1. GaBNP [P3m1], (11-20) surface, 9.5 Å film: HSE12s+SOC ionization potential 5.5 eV